Computed values

With PBE0-D3(BJ), we obtain for gaseous MoMeF5 a dipole moment of the molecule, μ of 2.30 D, an orbital energy of the HOMO of -9.65 eV, a calculated E_gap (HOMO-LUMO) of 4.90 eV, a ZPE of 129.3 kJ/mol, a S°_298 of 380 J/(mol K) and a harmonic ν̃ of the most intense IR band of 730 1/cm.
Calculations on gaseous GeMe4 with PBE0-D3(BJ) yield a dipole moment of the molecule, μ of 0.00 D, an orbital energy of the HOMO of -8.04 eV, a calculated E_gap (HOMO-LUMO) of 7.77 eV, a ZPE of 383.7 kJ/mol, a S°_298 of 376 J/(mol K) and a harmonic ν̃ of the most intense IR band of 839 1/cm.
Calculations on a pair of neutral Mg and Tc atoms in vacuum (for the lowest state found, signed by the polarity of the technetium end) with scalar-relativistic r2SCAN yield a permanent dipole moment (PDM) at R = 1.8 Å of 0.22 D, a permanent dipole moment (PDM) at R = 2 Å of -0.08 D, a permanent dipole moment (PDM) at R = 2.2 Å of -0.34 D and a permanent dipole moment (PDM) at R = 2.4 Å of 0.17 D.
Calculations on gaseous Ru(PF3)3 (name: tris(trifluorophosphine)ruthenium) with ωB97M-V without VV10//ωB97X-D3(BJ) (remark: a ground state's spin is unsure) yield a μ_tot of 2.37 D.
Calculations on gaseous AsEt2 with PBE0-D3(BJ) yield a dipole moment of the molecule, μ of 1.29 D, an orbital energy of the HOMO of -5.73 eV, a calculated E_gap (HOMO-LUMO) of 3.53 eV, a ZPE of 341.7 kJ/mol, a S°_298 of 366 J/(mol K) and a harmonic ν̃ of the most intense IR band of 3042 1/cm.
With PBE0-D3(BJ), we obtain for gaseous Y(OMe)3 a dipole moment of the molecule, μ of 0.01 D, an orbital energy of the HOMO of -7.12 eV, a calculated E_gap (HOMO-LUMO) of 5.73 eV, a ZPE of 321.5 kJ/mol, a S°_298 of 493 J/(mol K) and a harmonic ν̃ of the most intense IR band of 1194 1/cm.
With ωB97M-V without VV10//ωB97X-D3(BJ), we obtain for gaseous GeF4(NHMe2) (name: (dimethylamine)tetrafluorogermanium) a μ_tot of 6.97 D.
Calculations on gaseous MoI3 with PBE0-D3(BJ) yield a dipole moment of the molecule, μ of 0.00 D, an orbital energy of the HOMO of -6.86 eV, a calculated E_gap (HOMO-LUMO) of 3.00 eV, a ZPE of 5.1 kJ/mol, a S°_298 of 393 J/(mol K) and a harmonic ν̃ of the most intense IR band of 276 1/cm.
Calculations on gaseous In(OH) with PBE0-D3(BJ) yield a dipole moment of the molecule, μ of 1.95 D, an orbital energy of the HOMO of -6.80 eV, a calculated E_gap (HOMO-LUMO) of 5.38 eV, a ZPE of 29.4 kJ/mol, a S°_298 of 256 J/(mol K) and a harmonic ν̃ of the most intense IR band of 547 1/cm.
Calculations on a pair of neutral C and Ir atoms in vacuum (for the lowest state found, signed by the polarity of the iridium end) with scalar-relativistic r2SCAN yield a permanent dipole moment (PDM) at R = 0.5 Å of -1.40 D, a permanent dipole moment (PDM) at R = 0.6 Å of -0.98 D, a permanent dipole moment (PDM) at R = 0.7 Å of -2.72 D, a permanent dipole moment (PDM) at R = 0.8 Å of -1.77 D, a permanent dipole moment (PDM) at R = 0.9 Å of -1.21 D and a permanent dipole moment (PDM) at R = 1 Å of -0.56 D.
With ωB97X-D3(BJ), we obtain for gaseous SiBr3OCH3 a μ_tot of 1.90 D.
With PBE0-D3(BJ), we obtain for gaseous TeMe(NH2) a dipole moment of the molecule, μ of 0.33 D, an orbital energy of the HOMO of -5.85 eV, a calculated E_gap (HOMO-LUMO) of 4.91 eV, a ZPE of 163.9 kJ/mol, a S°_298 of 313 J/(mol K) and a harmonic ν̃ of the most intense IR band of 745 1/cm.
With ωB97X-D3(BJ), we obtain for gaseous MoF4I a μ_tot of 1.17 D.
Calculations on gaseous SnCl3(OtBu) (name: (tert-butoxo)trichlorotin) with ωB97M-V without VV10//ωB97X-D3(BJ) yield a μ_tot of 2.63 D.
Calculations on a pair of neutral Se and In atoms in vacuum (for the lowest state found, signed by the polarity of the indium end) with scalar-relativistic r2SCAN yield a permanent dipole moment (PDM) at R = 1.4 Å of 0.42 D, a permanent dipole moment (PDM) at R = 1.5 Å of 0.76 D, a permanent dipole moment (PDM) at R = 1.6 Å of 1.11 D, a permanent dipole moment (PDM) at R = 1.8 Å of 1.83 D, a permanent dipole moment (PDM) at R = 2 Å of 2.55 D and a permanent dipole moment (PDM) at R = 2.2 Å of 3.22 D.
With ωB97M-V without VV10//ωB97X-D3(BJ), we obtain for gaseous BH2(AsH3) (name: (arsine)dihydridoboron) a μ_tot of 3.38 D.
With scalar-relativistic r2SCAN, we obtain for a pair of neutral Se and Pd atoms in vacuum (for the lowest state found, signed by the polarity of the palladium end) a permanent dipole moment (PDM) at R = 0.8 Å of -1.19 D, a permanent dipole moment (PDM) at R = 0.9 Å of 0.54 D, a permanent dipole moment (PDM) at R = 1 Å of -0.83 D, a permanent dipole moment (PDM) at R = 1.1 Å of -0.13 D, a permanent dipole moment (PDM) at R = 1.2 Å of -0.36 D and a permanent dipole moment (PDM) at R = 1.3 Å of 0.26 D.
With ωB97M-V without VV10//ωB97X-D3(BJ), we obtain for gaseous CdH (name: cadmium monohydride) a μ_tot of 0.76 D.
Calculations on a pair of neutral Kr and Cs atoms in vacuum (for the lowest state found, signed by the polarity of the cesium end) with scalar-relativistic r2SCAN yield a permanent dipole moment (PDM) at R = 1.3 Å of 0.54 D, a permanent dipole moment (PDM) at R = 1.4 Å of 0.79 D, a permanent dipole moment (PDM) at R = 1.5 Å of -0.30 D, a permanent dipole moment (PDM) at R = 1.6 Å of -1.33 D, a permanent dipole moment (PDM) at R = 1.8 Å of -0.56 D and a permanent dipole moment (PDM) at R = 2 Å of 0.10 D.
With ωB97M-V without VV10//ωB97X-D3(BJ), we obtain for gaseous CF3I (name: trifluoroiodomethane) a μ_tot of 0.98 D.
Calculations on a pair of neutral P and V atoms in vacuum (for the lowest state found, signed by the polarity of the vanadium end) with scalar-relativistic r2SCAN yield a permanent dipole moment (PDM) at R = 0.45 Å of 6.33 D, a permanent dipole moment (PDM) at R = 0.5 Å of 4.73 D, a permanent dipole moment (PDM) at R = 0.6 Å of 2.91 D, a permanent dipole moment (PDM) at R = 0.7 Å of 3.53 D, a permanent dipole moment (PDM) at R = 0.8 Å of 1.24 D and a permanent dipole moment (PDM) at R = 0.9 Å of 2.24 D.
With PBE0-D3(BJ), we obtain for gaseous RuF (remark: spin-orbit coupling is treated only roughly) a dipole moment of the molecule, μ of 4.41 D, an orbital energy of the HOMO of -5.81 eV, a calculated E_gap (HOMO-LUMO) of 3.05 eV, a ZPE of 3.3 kJ/mol, a S°_298 of 240 J/(mol K) and a harmonic ν̃ of the most intense IR band of 549 1/cm.
Calculations on a pair of neutral Cd and W atoms in vacuum (for the lowest state found, signed by the polarity of the tungsten end) with scalar-relativistic r2SCAN yield a permanent dipole moment (PDM) at R = 0.9 Å of 3.31 D, a permanent dipole moment (PDM) at R = 1 Å of 3.46 D, a permanent dipole moment (PDM) at R = 1.1 Å of 1.84 D, a permanent dipole moment (PDM) at R = 1.2 Å of 2.17 D, a permanent dipole moment (PDM) at R = 1.3 Å of 2.14 D and a permanent dipole moment (PDM) at R = 1.4 Å of 1.82 D.
With ωB97X-D3(BJ), we obtain for gaseous C6H5OH a μ_tot of 1.35 D.
With PBE0-D3(BJ), we obtain for gaseous Zr(vinyl)(NMe2)3 a dipole moment of the molecule, μ of 1.63 D, an orbital energy of the HOMO of -6.03 eV, a calculated E_gap (HOMO-LUMO) of 5.58 eV, a ZPE of 746.9 kJ/mol, a S°_298 of 594 J/(mol K) and a harmonic ν̃ of the most intense IR band of 2968 1/cm.
With ωB97X-D3(BJ), we obtain for gaseous Ru(NH2)2(tmm)(CO)2 (tmm: trimethylenemethane) (remark: a species has a lower, rearranged form) a μ_tot of 1.76 D.
With ωB97X-D3(BJ), we obtain for gaseous Ni(HCOO)Cp a μ_tot of 1.45 D.
With scalar-relativistic r2SCAN, we obtain for a pair of neutral Ne and Pt atoms in vacuum (for the lowest state found, signed by the polarity of the platinum end) a permanent dipole moment (PDM) at R = 2 Å of -1.94 D, a permanent dipole moment (PDM) at R = 2.2 Å of -1.37 D, a permanent dipole moment (PDM) at R = 2.4 Å of -0.94 D, a permanent dipole moment (PDM) at R = 2.6 Å of -0.62 D and a permanent dipole moment (PDM) at R = 2.8 Å of -0.40 D.
With PBE0-D3(BJ), we obtain for gaseous NbF5 a dipole moment of the molecule, μ of 0.01 D, an orbital energy of the HOMO of -12.27 eV, a calculated E_gap (HOMO-LUMO) of 8.92 eV, a ZPE of 29.9 kJ/mol, a S°_298 of 344 J/(mol K) and a harmonic ν̃ of the most intense IR band of 741 1/cm.
Calculations on gaseous Ru(C4H6)(CO)3 (C4H6 has SMILES C=CC=C) (from the crystal with space group Pnma, 4 formula units per primitive cell, hypothetical packing copied from the Fe analogue) with rev-vdW-DF2 yield a total dipole moment μ_tot of 2.83 D, a lowest ω_harm of 68 1/cm and a mean Ru-C bond length of 2.088 Å.
With scalar-relativistic r2SCAN, we obtain for a pair of neutral H and Ga atoms in vacuum (for the lowest state found, signed by the polarity of the gallium end) a permanent dipole moment (PDM) at R = 0.25 Å of -0.12 D, a permanent dipole moment (PDM) at R = 0.3 Å of -0.14 D, a permanent dipole moment (PDM) at R = 0.35 Å of -0.17 D, a permanent dipole moment (PDM) at R = 0.4 Å of -0.21 D, a permanent dipole moment (PDM) at R = 0.45 Å of -0.26 D and a permanent dipole moment (PDM) at R = 0.5 Å of -0.31 D.
Calculations on gaseous Mo(acac)2 (name: bis(acetylacetonato)molybdenum) with ωB97M-V without VV10//ωB97X-D3(BJ) yield a μ_tot of 0.00 D.